Calculated properties

According to DFT (r2SCAN), Si at the Σ9 (114)[1-10] symmetric tilt grain boundary in fcc Rh (substituting for Rh 1.7 Å from the boundary plane, one solute atom per 1.23 nm²) (remark: this method missed its lab check) has a segregation energy from a substitutional site in bulk Rh (negative if bound) of -0.31 eV.